Calculated properties

* PbF2 in R-3m, neutral Pb vacancy, under -3% of biaxial strain in the (111) plane, 24-atom cell, Pb-rich: GGA-PBEsol (remark: doubtful) E_form 4.81 eV
* In4 S1 Te5 in Cm, neutral vacant Te site (VTe) (site 2 of 3), 30-atom cell, chemical potentials of the pure elements: GGA-PBE (remark: doubtful: it includes the strain energy of another functional's geometry) E_form 1.36 eV
* γ-InSe in R3m, neutral In-on-Se antisite (site 2 of 2), 28-atom cell, In-rich: PBE+D3(BJ) (remark: doubtful) E_form 1.67 eV
* Ag1 Cu3 O2 in R-3m, neutral Ag antisite on the Cu site (AgCu), 24-atom cell, chemical potentials of the pure elements: r2SCAN+D3(BJ) E_form 0.64 eV
* As4 In5 Sb1 in Cm, neutral interstitial O (Oᵢ), 30-atom cell, chemical potentials of the pure elements: r2SCAN+D3(BJ) (remark: doubtful: it includes the strain energy of another functional's geometry) E_form -1.01 eV
* C15 SrPt₂, neutral vacant Pt site (VPt), 24-site supercell, μ_Pt at the Pt-rich limit: r²SCAN E_form 2.14 eV
* C2 Si1 Ta1 in R3m, neutral vacant C site (VC) (next to 3 Si and 1 Ta), 28-atom cell, chemical potentials of the pure elements: PW91 (remark: doubtful: it includes the strain energy of another functional's geometry) E_form 1.43 eV
* Pd2As in P31m, neutral As vacancy (site 2 of 2), 27-atom cell, As-rich: MACE-MPA-0 (machine-learned potential) E_form 1.08 eV
* Sb4 Se3 Te3 in P1, neutral interstitial O (Oᵢ), 30-atom cell, chemical potentials of the pure elements: r2SCAN+D4 (remark: doubtful: it includes the strain energy of another functional's geometry) E_form -1.08 eV
* zinc-blende TiC in F-43m, neutral interstitial H (Hᵢ), 32-site supercell, μ_Ti at the Ti-rich limit: MACE-MPA-0 (machine-learned potential) E_form -0.26 eV
* Bi4 S3 Te3 in P-1, neutral Bi antisite on the Te site (BiTe) (6-fold site), 30-atom cell, chemical potentials of the pure elements: PBE+D3(BJ) E_form 1.40 eV
* R8 Si in R-3, neutral vacancy (VSi) (site 2 of 2), 32-atom supercell at -1% equibiaxial strain parallel to (0001), pure elements as reservoirs: TPSS (remark: doubtful: it includes the strain energy of another functional's geometry) E_form 2.32 eV
* ZrTi3O8 in Pm, neutral O vacancy (site 3 of 8), 24-atom cell, from the pure elements: GGA-PBEsol E_form 6.26 eV
* HfTi3N4 in Pm-3m, neutral Ti vacancy, 32-atom cell, from the pure elements: r²SCAN E_form 2.83 eV
* B2 TiZn in Pm-3m, neutral Ti vacancy, 32-atom cell, Zn-rich: MACE-MPA-0 (machine-learned potential) E_form 1.25 eV
* Al1 Ga1 O3 in R-3, neutral vacant O site (VO), 40-atom cell, chemical potentials of the pure elements: MACE-MPA-0+D3(BJ) (machine-learned potential) E_form 6.09 eV
* K1 Li4 Nb1 O5 in P-1, neutral vacant O site (VO) (site 3 of 5), 44-atom cell, chemical potentials of the pure elements: r²SCAN E_form 6.82 eV
* Al2AsP in P-4m2, neutral Al-on-As antisite, 32-atom cell, from the pure elements: rSCAN (remark: doubtful: it includes the strain energy of another functional's geometry) E_form 4.21 eV
* R8 Ge, neutral vacancy (VGe) (site 1 of 2), 32-atom cell, chemical potentials of the pure elements: GFN1-xTB (tight binding) (remark: doubtful: it includes the strain energy of another functional's geometry) E_form 0.59 eV
* B20 CoSi in P213, neutral H interstitial, 32-atom cell, Si-rich: GGA-PBEsol E_form 0.71 eV
* Nb1 Si4 Ti1 in Amm2, neutral vacant Ti site (VTi), 30-atom cell, chemical potentials of the pure elements: GGA-PBE (remark: doubtful: it includes the strain energy of another functional's geometry) E_form 1.93 eV
* Li3 N1 in P6/mmm, neutral vacant Li site (VLi) (2-fold site), Li-rich chemical potentials, 32 atoms per supercell, biaxial ε_∥ = +1% in (0001): PET-OMat-S+D3(BJ) (machine-learned potential) E_form 2.87 eV
* Mo1 Si6 W2 in C222, neutral W antisite on the Mo site (WMo), 36-atom cell, chemical potentials of the pure elements: PET-OMAD-S+D3(BJ) (machine-learned potential) E_form 0.58 eV
* nitratine (NaNO3) in R-3c, neutral Na vacancy, 40-atom cell, from the pure elements: GGA-PBEsol E_form 4.81 eV